a single Pt adatom on Ag(110) | r2SCAN+rVV10 (remark: this method missed its lab check on barriers; the adatom is metastable, as it's lower once it enters or rearranges the surface) | hopping diffusion barrier in the second easiest direction: 2.021 eV | barrier for exchange with a surface atom: 0.258 eV
isolated Ta adatom on Cu(110) under 3% biaxial tensile strain | r2SCAN+rVV10 (remark: not checked against measurements; the adatom is metastable, as it's lower once it enters or rearranges the surface) | hopping diffusion barrier in the second easiest direction: 1.988 eV | barrier for exchange with a surface atom: 0.141 eV
a single In adatom on bare NiAl(110) | r2SCAN+rVV10 (remark: this method missed its lab check on barriers; a lower route may have been missed) | hopping diffusion barrier in the second easiest direction: 0.378 eV